Compound	Space group	System	Functional	Remark	Result
C4H12I4N2	P-1	at 3 GPa	r2SCAN+D3(BJ)	-	hole effective mass (harmonic mean over directions) 1.190 m_0
VW3S4Te4	P3m1	-	r2SCAN+rVV10	-	ΔEf -0.37 eV atom⁻¹
RbMnP	P4/nmm	-	PBEsol+DMFT	doubtful: this method may have relaxed the cell to another structure than the given one	calculated Eg 0.00 eV
hafnium zirconium palladium sulfide HfZrPdS6	P1	(010)-plane biaxial strain: -2%	HLE16	doubtful	conduction-band effective mass 0.88 m_0
Rh7Al	Fm-3m	-	PET-MAD-S 1.6 (machine-learned potential)	without LO-TO splitting	highest phonon wavenumber at q = 0 (without LO–TO splitting) 276 cm⁻¹
C24H12F6	P-1	-	HSE06+D3(BJ)	doubtful: it includes the strain energy of another functional's geometry	ΔEf -0.25 eV atom⁻¹
C10H10F6IN2P	C2/m	-	rVV10	doubtful	conduction-band effective mass 2.61 m_0
sodium tin chloride NaSnCl3	P1	in the AgSnCl3 lattice	evGW0@r2SCAN	-	calculated smallest valence-to-conduction band gap at the same k-point 5.501 eV
platinum telluride Pt3Te2	R32	-	DFT-LDA	-	ΔEf -0.04 eV atom⁻¹
potassium selenide K2Se5	C2/m	-	r2SCAN meta-GGA	-	conduction-band effective mass 0.46 m_0
GeH2I2	C2/m	-	HSE06 hybrid DFT	-	calculated smallest valence-to-conduction band gap at the same k-point 3.191 eV
AuAl	P21/m	-	r2SCAN+SOC	-	volume 17.0 Å³/atom